Computed values

Within transition-state theory on r²SCAN+rVV10, the reaction O-H* + RuO4 → O-RuO3(OH)* at a full inhibitor layer of butyl(dimethylamino)dimethylsilane (bound by SiMe2(nBu)(NMe2) + H* → SiC6H15* + C2H7N; 2.1 per nm²) on amorphous SiO2 with 4.1 OH per nm² (1.45 nm² cell, gas at 10 Pa) (remark: not checked against measurements; one patch of a glass that a learned potential made; the product can fall back, so it assumes a further step that takes 1 s; the slab has a lower form; with estimated vibrations) is found to have a log10 of the net rate per site in s⁻¹ at 150 °C, ignoring competing reactions of -22.1, a log10 of the net rate per site in s⁻¹ at 250 °C, ignoring competing reactions of -20.2 and a log10 of the net rate per site in s⁻¹ at 350 °C, ignoring competing reactions of -18.9.